| Crystal | Symmetry | System | Method | Remark | Result |
|---|---|---|---|---|---|
| TiI4* → TiI3* + I* on Si-terminated TiSi(210) (b < c < a) | - | - | harmonic transition-state theory on optB88-vdW//rev-vdW-DF2 | the same calculation in rev-vdW-DF2 missed its lab check on barriers | log10(k$_{1}$/s⁻¹), forward step, T = 200 °C 12.2; log10(k$_{1}$/s⁻¹), forward step, T = 300 °C 12.2; log10(k$_{1}$/s⁻¹), forward step, T = 400 °C 12.3; common logarithm of the rate constant of the back reaction in s⁻¹ per site, at 300 °C and unit coverages 10.3; log10 γ at 300 °C, γ = reaction probability per gas-surface collision 0.0 |
| Ta$_{3}$N$_{5}$ | Cmcm | Ni interstitial (Ni$_\text{i}$) | r2SCAN meta-GGA | - | nearest-neighbour Ni–N distance, charge state +4 2.01 Å; nearest-neighbour Ni–N distance, charge state +3 1.86 Å; nearest-neighbour Ni–N distance, charge state +2 2.14 Å; nearest-neighbour Ni–N distance, charge state +1 1.94 Å |
| the gas-phase dissociative ionization e⁻ + SF4Cl → SF3Cl⁺ (as loosely held pieces) + F + 2 e⁻ | - | - | r2SCAN-D4//ωB97X-D3(BJ) | not checked against measurements | thermodynamic threshold (T = 0 K) 12.68 eV |
| Zr$_{5}$Sn$_{3}$ | P6$_{3}$/mcm | structure optimized with r2SCAN | LAK + Boltzmann transport with a constant relaxation time | the same calculation in r2SCAN missed its lab check on Hall coefficients for a constant mean free path; a component's sign depends on the scattering that is assumed | ordinary R$_{H}$ at 295 K (H ∥ a, low-field limit, negative if electron-like) 1.43 ×10⁻¹⁰ m³/C; weak-field ordinary Hall constant at 295 K for a c-axis field (positive if hole-like) 15.2 ×10⁻¹⁰ m³/C; ordinary ⟨R$_{H}$⟩ (295 K, B → 0, orientation average) 6.02 ×10⁻¹⁰ m³/C |
| the reaction RhCl(CO)2* → RhCl(CO)* + CO* on Rh(211) | - | - | optB88-vdW//rev-vdW-DF2 | the same calculation in rev-vdW-DF2 missed its lab check; it probably has a faster way to split | forward activation barrier from the adsorbed reactant 0.01 eV; E$_{TS}$ − E(gas-phase reactant) -4.27 eV |
| bare W(110) | - | reaction [C5H4N]* + Hf(OtBu)4 → OtBu* + [C5H4N]Hf(OtBu)3* (Hf(OtBu)4 = tetrakis(tert-butoxo)hafnium) at a full inhibitor layer of pyridine (bound by pyridine → C5H4N* + ½ H2; 4.7 per nm²), 1.48 nm² cell, gas at 10 Pa | transition-state theory on rev-vdW-DF2//r2SCAN+rVV10 | not checked against measurements; from a constrained structure, not a true saddle; the final products' energy is unknown; with estimated vibrations | log₁₀ of the net reaction rate per surface site (s⁻¹) at 150 °C, side reactions ignored -95.9; log₁₀ of the net reaction rate per surface site (s⁻¹) at 250 °C, side reactions ignored -79.0; log₁₀ of the net reaction rate per surface site (s⁻¹) at 350 °C, side reactions ignored -67.5 |
| aqueous cleavage of the Si-Si bond of SiH(OH)-SiH2 in the ring SiH(OH)(SiH2)4 (a cluster model of amorphous silicon) by HF | - | 1 M etchant, 3 more waters treated explicitly, associative channel | ωB97M-V/C-PCM//B3LYP-D4 | this method missed its lab check | G(reactant complex) − G(separated reactants) at 25 °C 23.4 kJ/mol; free energy of activation from the separated reactants to the first transition state at 25 °C (Si–F bond formation with 2 hydrogen transfers) 67.5 kJ/mol; free energy of intermediate 1 (adduct) at 25 °C with respect to the separated reactants 58.1 kJ/mol; ΔG(separated reactants → TS2) for Si–Si bond cleavage at 25 °C 78.4 kJ/mol; ΔG(separated reactants → Int2) at 25 °C, with the bond cleaved and a new substituent on the central atom 63.8 kJ/mol; Gibbs free energy of the product complex relative to the separated reactants at 25 °C -98.7 kJ/mol |
| amorphous In-Ga oxide (In:Ga = 1:1) | - | O atom (neighbours Ga at 1.87 Å (which has 4 O), In at 2.15 Å (6 O), In at 2.19 Å (6 O); 3.26 Å from the defect) at an O vacancy (charge +2; the missing O was bonded to 1 In and 2 Ga; nearest metals Ga at 1.8 Å, In at 2.3 Å, Ga at 2.7 Å, Ga at 2.8 Å and In at 3.2 Å), 1 eV broadening, energy scale calibrated to ZnO's measured peak | r2SCAN with a full core hole | such values missed their lab check; a learned potential made the glass; includes a lasting rearrangement of the glass | X-ray absorption onset E$_{onset}$ at the O K edge (0.25 Mb criterion) 531.39 eV; centroid energy of the O K-edge absorption spectrum between 528 and 548 eV 538.59 eV; 1st peak energy in O K-XANES (of 2 peaks) 533.4 eV; E$_{peak}$ (O K-edge XAS, 2nd of 2 peaks) 538.2 eV |
| InGaZnO$_{4}$ | P2/m | vacant In site (Va$_\text{In}$), cations ordered, In site, first shell of 6 O with mean distance 2.19 Å, m$_{tot}$ = 1 μB at q = -2 and 0 μB at q = -3 | HSE06 + one-dimensional multiphonon theory | the carrier changes its orbital on the way; such values missed their lab check badly, and real capture can be far faster | direct multiphonon electron capture cross-section at 300 K, charge state -2 2.8e-19 cm²; direct multiphonon electron capture cross-section at 150 K, charge state -2 3.2e-20 cm²; direct multiphonon electron capture cross-section at 450 K, charge state -2 7.2e-19 cm²; direct multiphonon electron capture coefficient at 300 K for the defect in charge state -2 6.5e-12 cm³/s; local Arrhenius activation energy of the electron-capture cross-section σ$_{n}$ at about 300 K, trap charge -2 before capture 0.07 eV |
| SiCl$_{4}$/H/Si$_{0.5}$Ge$_{0.5}$(100)-(2×1) with 1 ML H, i.e. one H per surface dimer atom | - | undissociated, 0.82 molecules/nm² | r2SCAN+rVV10 | one random arrangement of the alloy | surface deformation energy 0.02 eV; adsorbate distortion energy 0.00 eV; adsorbate-surface interaction energy E$_{int}$ at the adsorbed geometry -0.34 eV; nonlocal vdW term of the adsorption energy -0.29 eV; ZPE change on adsorption 0.01 eV; highest harmonic wavenumber of the adsorbate 609 cm⁻¹ |
| non-crystalline SiO$_{2}$ with 4.1 surface OH groups per square nanometer | - | reaction O-H* + Si(OH)(OtBu)3 → O-Si(OtBu)3* + H2O (Si(OH)(OtBu)3 = tris(tert-butoxy)(hydroxy)silane), 1.45 nm² supercell, gas pressure 10 Pa | transition-state theory on HSE06-D3(BJ)//r2SCAN+rVV10 | r2SCAN+rVV10 missed its lab check on sticking probabilities; one patch of a glass that a learned potential made; the slab has a lower form; with estimated vibrations | log₁₀ of the net reaction rate per surface site (s⁻¹) at 150 °C, side reactions ignored -7.8; log₁₀ of the net reaction rate per surface site (s⁻¹) at 250 °C, side reactions ignored -4.7; log₁₀ of the net reaction rate per surface site (s⁻¹) at 350 °C, side reactions ignored -4.4; log₁₀ of the net reaction rate per surface site (s⁻¹) at 450 °C, side reactions ignored -4.2 |
| elementary step CHNH* → HCN* + H* on the Al-terminated (110) surface of γ-TiAl | - | - | RPBE//rev-vdW-DF2 | not checked against measurements | reaction energy at infinite separation of the adsorbed species -0.72 eV |
| gaseous SnCl3(NMe2) | - | name: trichloro(dimethylamido)tin | ωB97X-D3(BJ) | - | min. Sn-Cl distance (centre to ligand) 2.287 Å; longest center-to-ligand Sn–Cl distance 2.302 Å; Sn–N distance 1.980 Å; θ$_{min}$(Cl–Sn–Cl) 107 °; largest Cl–Sn–Cl bond angle 110 °; smallest angle subtended at tin by its chlorine and nitrogen neighbours 109 ° |
| NiSi (MnP-type), (011) twin boundary, Ni on Si site | - | antisite areal density 1/0.66 nm⁻² | DFT (PBEsol) | not checked against measurements; a lower, rearranged form isn't counted | Rice-Wang Δ(2γ_int) per antisite atom, negative if embrittling, with the antisite atom at its most stable site on either fracture surface 0.02 eV |
| amorphous phase of In-Ga-Zn-O with 5:1:3 cation stoichiometry | - | O atom (bonded to 1 In and 2 Zn at 2.02 to 2.20 Å), defect-free, melt-quenched sample 3 | r2SCAN meta-GGA | such values missed their lab check; a learned potential made the glass | C_Q(¹⁷O) -2.12 MHz; quadrupolar asymmetry 0.34 |
| TaN(10$\bar{1}$1) surface reaction CH$_{3}$CH$_{2}$C* → CH$_{3}$CHC* + H* (ε phase, N-terminated slab) | - | - | harmonic transition-state theory on RPBE//rev-vdW-DF2 | the barrier may be too low, as DFT didn't follow the whole path | log10(k$_{1}$/s⁻¹), forward step, T = 200 °C 7.9; log10(k$_{1}$/s⁻¹), forward step, T = 300 °C 8.8; log10(k$_{1}$/s⁻¹), forward step, T = 400 °C 9.5; common logarithm of the rate constant of the back reaction in s⁻¹ per site, at 300 °C and unit coverages 4.3 |
| amorphous phase of In-Ga-Zn-O with 2:2:1 cation stoichiometry | - | In atom (with a share of the trapped electrons; neighbours O at 2.15, 2.17, 2.19 and 2.30 Å; nearest metal In at 2.91 Å; 2.95 Å from the defect) at interstitial H (charge -1; as a hydroxyl; nearest metals Zn at 2.5 Å, Ga at 2.5 Å, In at 2.8 Å, Zn at 2.8 Å and In at 3.0 Å) | r2SCAN meta-GGA | not checked against measurements; a learned potential made the glass; metals trap two of the electrons, and in HSE06 such forms are almost never as stable as charge +1; without the cell's charged background, about 0.2 eV higher per unit of positive charge; with the core hole its sign may differ | initial-state In 1s core-level binding energy shift relative to the In average in the defect-free film 0.37 eV; ΔE$_{B}$(In 1s, initial state) with respect to the same site in the defect-free cell 0.25 eV |
| aqueous cleavage of the As-O bond of As(OH)2-OAs(OH)2 (a cluster model of the native oxide of a III-V compound of As) by H2O2 (keeping its O-O bond) | - | 1 M etchant, +3 explicit H2O, direct reaction, no adduct formed | ωB97M-V/SMD//B3LYP-D4 | this method missed its lab check; a lower path may exist | gas-phase electronic component of the free-energy barrier at 25 °C 2.5 kJ/mol; implicit solvation term in ΔG‡ (25 °C) 41.5 kJ/mol; zero-point energy contribution to the Gibbs free energy of activation at 25 °C -6.5 kJ/mol; thermal enthalpy contribution to ΔG‡ at 25 °C 0.5 kJ/mol; entropic barrier −TΔS‡ at 25 °C 50.5 kJ/mol |
| amorphous InZnO_x (In/Zn = 1/5) | - | O atom (bonded to 1 In and 3 Zn; 3.35 Å from the defect) at interstitial H (charge -1; as a hydroxyl; nearest metals Zn at 2.4 Å, Zn at 2.5 Å, In at 2.6 Å, Zn at 2.7 Å and In at 2.9 Å) | r2SCAN meta-GGA | such values missed their lab check; a learned potential made the glass; it may ionize in a larger cell; metals trap two of the electrons, and in HSE06 such forms are almost never as stable as charge +1 | C_Q(¹⁷O) -2.26 MHz; quadrupolar asymmetry 0.22 |
| amorphous MoO$_{3}$, OH coverage 4.1 nm⁻² (native MoOx model) | - | MoCl5 adsorbed on a full inhibitor layer of ethanol (bound by EtOH + OH* → C2H5O* + H2O; 3.4 per nm²), less one molecule per cell,, supercell area of 1.46 nm² | transition-state theory on HSE06-D3(BJ)//r2SCAN+rVV10 | not checked against measurements; one patch of a glass that a learned potential made; with estimated vibrations | Arrhenius E$_{des}$ for intact molecular desorption at 400 °C 1.25 eV; log10 of the molecular desorption rate constant in s⁻¹ at 250 °C 6.4; log10 of the molecular desorption rate constant in s⁻¹ at 400 °C 9.1; log10 of the molecular desorption rate constant in s⁻¹ at 550 °C 10.8 |
| isolated neutral Ne–Bi atom pair | - | most stable electronic state found, E = 0 for the dissociated atoms | scalar-relativistic r2SCAN | not checked against measurements; lacks spin-orbit coupling, which matters here | two-body interaction energy at 1.5 Å separation 13.37 eV; two-body interaction energy at 1.6 Å separation 9.213 eV; two-body interaction energy at 1.8 Å separation 4.773 eV; two-body interaction energy at 2 Å separation 2.800 eV; two-body interaction energy at 2.2 Å separation 1.512 eV; two-body interaction energy at 2.4 Å separation 0.813 eV |
| amorphous phase of In-Ga-Zn-O with 1:3:2 cation stoichiometry | - | O atom (bonded to 2 Ga and 1 Zn; 3.51 Å from the defect) at an O vacancy holding one H (charge +1; as H on metal; the missing O was bonded to 1 In, 1 Ga and 1 Zn; nearest metals Zn at 1.8 Å, In at 2.2 Å, Ga at 2.7 Å, Zn at 3.3 Å and Zn at 3.7 Å) | HSE06 on r2SCAN geometries | such values missed their lab check; a learned potential made the glass | C_Q(¹⁷O) 5.29 MHz |
| TaRuTe$_{4}$ | Pmn2$_{1}$ | structure optimized with r2SCAN, axes chosen so that c > b > a | r2SCAN + Boltzmann transport with a constant mean free path | not checked against measurements; without dispersion, so weakly bound layers or chains may lie too far apart | three-axis average of the transverse orbital MR at a field-mean free path product of 100 T nm 2.9 %; three-axis average of the transverse orbital MR at a field-mean free path product of 1000 T nm 93 %; longitudinal orbital magnetoresistance Δρ/ρ at Bℓ = 100 T nm, averaged over three axes 1.4 %; longitudinal orbital magnetoresistance Δρ/ρ at Bℓ = 1000 T nm, averaged over three axes 23 % |
| amorphous Ga$_{2}$O$_{3}$ (a-Ga$_{2}$O$_{3}$) | - | O atom (bonded to 3 Ga; 3.53 Å from the defect) at an O vacancy holding two H (charge 0; as two H on metals; the missing O was bonded to 3 Ga; nearest metals Ga at 1.8 Å, Ga at 1.8 Å, Ga at 2.5 Å, Ga at 3.1 Å and Ga at 3.5 Å) | HSE06 on r2SCAN geometries | such values missed their lab check; a learned potential made the glass | C_Q(¹⁷O) 6.18 MHz |
| polar orthorhombic (Pca21) ZrO2 with La on 6.25% of the cation sites and W on 3.12% of the cation sites | - | stress-free, one quasi-random Zr29La2WO64 cell | DFT (PBEsol) | not checked against measurements | B$_{H}$ 191 GPa; modulus of rigidity (Hill average) 93 GPa |
| isolated neutral Mg–Zr atom pair | - | positive sign corresponds to δ+ on Zr, lowest electronic state obtained | scalar-relativistic r2SCAN | - | dipole moment with the atoms 1.8 Å apart 2.29 D; dipole moment with the atoms 2 Å apart 2.65 D; dipole moment with the atoms 2.2 Å apart 1.66 D; dipole moment with the atoms 2.4 Å apart 0.48 D; dipole moment with the atoms 2.6 Å apart 0.39 D |
| amorphous In-Zn oxide (In:Zn = 1:3) | - | O atom (bonded to 1 In and 3 Zn; 3.78 Å from the defect) at an O vacancy (charge 0; the missing O was bonded to 3 In and 1 Zn; nearest metals In at 2.0 Å, In at 2.0 Å, In at 2.7 Å, Zn at 2.7 Å and Zn at 2.9 Å) | LAK on r2SCAN geometries | such values missed their lab check; a learned potential made the glass; it may ionize in a larger cell | C_Q(¹⁷O) 2.79 MHz |
| gaseous AsS2 | - | name: arsenic disulfide | ωB97M-V//ωB97X-D3(BJ) | not checked against measurements | adiabatic ionization potential with rearrangement of the cation 7.70 eV; E(neutral) − E(anion) with both at the neutral equilibrium geometry 3.00 eV; adiabatic EA 3.36 eV; anion vertical electron detachment energy (VEDE) 3.48 eV |
| clean Co(0001) | - | tetrakis(dimethylamido)molybdenum adsorbed, supercell area of 0.84 nm² | transition-state theory on r2SCAN+rVV10 | crowded by its periodic images | Arrhenius E$_{des}$ for intact molecular desorption at 250 °C 2.84 eV; log10 of the pre-exponential factor for molecular desorption in s⁻¹ at 250 °C 22.5; log10 of the molecular desorption rate constant in s⁻¹ at 150 °C -11.4; log10 of the molecular desorption rate constant in s⁻¹ at 250 °C -4.9; log10 of the molecular desorption rate constant in s⁻¹ at 350 °C -0.5; log10 of the molecular desorption rate constant in s⁻¹ at 450 °C 2.6 |
| (0001) plane of graphite | - | one impact of a neutral 14 eV Ar atom, 45° off normal, 0 K slab, initial line of flight 1.47 and 0.92 Å from two C atoms of the top layer, depth z positive into the slab from the outermost host atom | r2SCAN molecular dynamics | one trajectory, not a mean | E$_{kin}$ of the projectile at 58.3 fs 5.80 eV; E$_{kin}$ of the projectile at 70.5 fs 6.02 eV; E$_{kin}$ of the projectile at 82.5 fs 6.10 eV; E$_{kin}$ of the projectile at 94.5 fs 6.13 eV; E$_{kin}$ of the projectile at 106.4 fs 6.13 eV |
| zinc-blende InP | F-43m | Ge on P's site | DD-RSH-CAM | this method missed its lab check on levels | ZPL energy for electron capture by the 0 charge state 0.99 eV; Franck-Condon shift d$_{FC}$ for capture of an electron by a center of charge 0 0.21 eV; mean phonon energy ħω for electron capture at q = 0 25 meV; lower bound to the Huang-Rhys S factor for electron capture at a centre in charge state 0 8.6; classical ΔE$_{b}$ for nonradiative electron capture at charge 0 0.70 eV; PL band maximum ħω_max for radiative capture of a CBM electron in charge state 0 0.77 eV |
| an isolated pair of neutral Rh and In atoms | - | lowest electronic state found, relative to the separate atoms | scalar-relativistic LDA | not checked against measurements | two-body interaction energy at 0.35 Å separation 8563.4 eV; two-body interaction energy at 0.4 Å separation 5880.0 eV; two-body interaction energy at 0.45 Å separation 4223.5 eV; two-body interaction energy at 0.5 Å separation 3133.8 eV; two-body interaction energy at 0.6 Å separation 1786.5 eV; two-body interaction energy at 0.7 Å separation 1017.4 eV |